Computed values

We ran TASK on H_i in the interface region of Al2O3 on As-terminated GaAs(001) (As-terminated lower (001) surface of GaAs adjoining Al2O3 (interface 2), 1.0 Å into GaAs, attached to 1 As when the charge is +1 and 1 As when it is -1) (remark: one site in one model; the same calculation in HSE06 missed its lab check) and found that its transition level above valence band of GaAs (+1/-1) is 0.93 eV.